First-principles data

Compound  System  Functional  Work function [eV]
TiCu2  slab cut parallel to the (10-10) plane, ~7 Å thick, outermost Cu replaced by Ir  DFT (PBEsol)  5.2